Calculated properties

When an O atom (bonded to 1 Ga and 3 Zn at 1.86 to 2.08 Å) in amorphous InGaZnO4 of low density (5.53 g/cm³) (defect-free, quenched sample 5) is calculated with r2SCAN meta-GGA (remark: such values missed their lab check; a learned potential made the glass; the sign means little, as η is near 1), the quadrupole coupling C_Q of ¹⁷O is 2.48 MHz and the field-gradient asymmetry η is 0.90.